Calculated properties

Within LDA (VWN), TlAlSe2 (I4/mcm) is found to have a computed band gap of 0.31 eV.
As measured, bulk AlN (zinc blende, F-43m) has a band gap of 5.34 eV (indirect). 3C-aluminum nitride (110) (film thickness 4.6 Å) was studied in PBE+D3(BJ), where its computed band gap equals 1.64 eV.